Crystal & Symmetry & System & Theory & Result \\
\hline
B$_2$NP(100) surface & P$\bar{4}$m2, #115 & film 10.1 angstroms in thickness & r2SCAN meta-GGA & surface formation energy 1.19 J/m² \\
MnNbO$_4$(100) surface & I$\bar{4}$m2, #119 & film 7.8 angstroms in thickness & DFT (PBEsol) & average DOS within approximately ±0.2 eV of the Fermi level 0.195 states/eV per atom; spin polarization P close to the Fermi level 99.97 %; largest single-site spin moment (m$_{max}$) 3.645 Bohr magnetons \\